Calculated properties

triclinic MgZn3Si4N8 (P1)
functional: PET-OMAD-S (machine-learned potential)
v_t (polycrystal): 5.013 km/s
elastic-constant Debye temperature T_D: 760.6 K

orthorhombic ordered Hf0.5Zr1.5Ga (Fmm2)
functional: PET-OMAD-S (machine-learned potential)
v_t (polycrystal): 2.489 km/s
elastic-constant Debye temperature T_D: 306.7 K

orthorhombic Hf8C5N (C222)
functional: PET-OMat-S (machine-learned potential)
v_t (polycrystal): 3.129 km/s
elastic-constant Debye temperature T_D: 427.7 K

cubic ordered In0.75Ga0.25P (P-43m)
functional: DFT-PBE
v_t (polycrystal): 2.790 km/s
elastic-constant Debye temperature T_D: 316.2 K

trigonal Ta3Nb3C2N (P3)
functional: PET-MAD-S 1.6 (machine-learned potential)
v_t (polycrystal): 2.939 km/s
elastic-constant Debye temperature T_D: 408.8 K

FeCoPt6Ni4 (I4/mmm)
functional: EAM (force field)
v_t (polycrystal): 1.860 km/s
elastic-constant Debye temperature T_D: 267.9 K

tetragonal Hf3ZrSi4S4 (I4mm)
functional: PET-OMat-S+D3(BJ) (machine-learned potential)
v_t (polycrystal): 3.732 km/s
elastic-constant Debye temperature T_D: 484.4 K

cubic ordered Al0.25Ga0.75Sb (P-43m)
functional: DFT-PBEsol
v_t (polycrystal): 2.420 km/s
elastic-constant Debye temperature T_D: 261.4 K

rhombohedral ordered GaP0.2As0.8 (R3m)
functional: DFT-PBEsol
v_t (polycrystal): 2.973 km/s
elastic-constant Debye temperature T_D: 349.6 K

TiMoP2 (Imm2)
functional: DFT-PBEsol
v_t (polycrystal): 4.318 km/s
elastic-constant Debye temperature T_D: 587.7 K

SrCa3Hg2Sn2 (P-4m2)
functional: PET-MAD-S 1.6 (machine-learned potential)
v_t (polycrystal): 2.415 km/s
elastic-constant Debye temperature T_D: 257.4 K

monoclinic NaBiZrTiO6 (Cm)
functional: MACE-MPA-0 (machine-learned potential)
v_t (polycrystal): 2.312 km/s
elastic-constant Debye temperature T_D: 299.6 K

rhombohedral In2GaAlO6 (R3)
functional: DFT-PBEsol
v_t (polycrystal): 3.626 km/s
elastic-constant Debye temperature T_D: 547.9 K

tetragonal MnNiCo2Pd12 (I4/mmm)
functional: SevenNet-l3i5 (machine-learned potential)
v_t (polycrystal): 2.383 km/s
elastic-constant Debye temperature T_D: 324.6 K

orthorhombic Al4Sb3Bi (Pmm2)
functional: PBE+D3(BJ)
v_t (polycrystal): 2.473 km/s
elastic-constant Debye temperature T_D: 263.9 K

monoclinic Ti3ZrCrN5 (Cm)
functional: PET-OMat-S (machine-learned potential)
v_t (polycrystal): 4.867 km/s
elastic-constant Debye temperature T_D: 745.1 K